According to PET-OMat-S (machine-learned potential), In2AlGaB2N6 in P1 has a compression modulus of 151 GPa.
According to MACE-MPA-0 (machine-learned potential), Li2Sr2PAs in P-6m2 has a compression modulus of 44 GPa.
At the MACE-MPA-0 (machine-learned potential) level, Ca₂SiGeO₆ in Fm3̄m shows a compression modulus of 179 GPa.
According to PET-OMat-S (machine-learned potential), Al₂GaAs₂Sb in I4̄m2 has a compression modulus of 57 GPa.
According to GGA-PBEsol, ordered Hf₀.₅Zr₀.₅H₂ in P4/mmm has a compression modulus of 149 GPa.
At the HISS+SOC level, Sr₄SeTe₂S in Cmmm shows a compression modulus of 41 GPa.
At the SevenNet-l3i5 (machine-learned potential) level, In4AlN4As in Imm2 shows a compression modulus of 106 GPa.
At the GGA-PBEsol level, CdLi₂SiTe₄ in I4̄2m shows a compression modulus of 30 GPa.
At the HSEsol level, CaYCu2Ge2 in P-3m1 shows a compression modulus of 74 GPa.
At the GGA-PBEsol level, BaCaPt2O6 in Amm2 shows a compression modulus of 153 GPa.
According to SevenNet-0 (machine-learned potential), Rh₉VHf₂ in P3̄m1 has a compression modulus of 224 GPa.
According to DFT-LDA, Na₃HF₂ in P3̄m1 has a compression modulus of 47 GPa.
According to PET-OMAD-S (machine-learned potential), HgCdSTe in R3m has a compression modulus of 46 GPa.
According to GGA-PBEsol, SnGeTe in P4/nmm has a compression modulus of 45 GPa.
According to GGA-PBEsol, Nb4B2SnP in P-6m2 has a compression modulus of 188 GPa.
According to MACE-MPA-0 (machine-learned potential), Zn₃Ir₆Mo₂Cr in Cmmm has a compression modulus of 260 GPa.
According to HISS, AlInAg₂S₂Se₂ in P1 has a compression modulus of 59 GPa.
According to PET-OMat-S (machine-learned potential), GaIn₃N₂As₂ in Cmm2 has a compression modulus of 76 GPa.
According to PET-OMat-S+D3(BJ) (machine-learned potential), HfCl₂IBr in Pc has a compression modulus of 10 GPa.
At the Stillinger-Weber (force field) level, ordered ZnS₀.₂Te₀.₈ in R3m shows a compression modulus of 69 GPa.
At the GGA-PBEsol level, Zn₄RuMn in P4/mmm shows a compression modulus of 130 GPa.
According to HSEsol, MoKCs₂BrF₅ in I4mm has a compression modulus of 20 GPa.
According to PET-OMat-S (machine-learned potential), Ti3Zn2Ga in P4/mmm has a compression modulus of 107 GPa.
At the MACE-MPA-0 (machine-learned potential) level, TiMoZr₂Si₄ in Pm shows a compression modulus of 155 GPa.
At the rVV10 level, Ti₂HfS₃Se₃ in P3m1 shows a compression modulus of 38 GPa.
At the GGA-PBEsol level, PdPtSr₂ in Fm3̄m shows a compression modulus of 58 GPa.
According to DFT-LDA, Pb₂TlKCl₆ in R3 (remark: doubtful: it relaxed to a cell whose proportions differ from the given one's by over 8%) has a compression modulus of 15 GPa.
At the GGA-PBEsol level, In3Al2P5 in Imm2 shows a compression modulus of 75 GPa.
At the PET-OMat-S (machine-learned potential) level, Cd₄HgS₂Se₃ in R3m shows a compression modulus of 47 GPa.
According to PET-MAD-S 1.6+D3(BJ) (machine-learned potential), SnZnCu₂Se₂S₂ in Pmn2₁ has a compression modulus of 69 GPa.
At the GGA-PBEsol level, InGa₂Al₃As₄BiSb in Cm shows a compression modulus of 58 GPa.
At the GGA-PBEsol level, Mg₂Ca₂Sr₂AsP₃ in Cm shows a compression modulus of 47 GPa.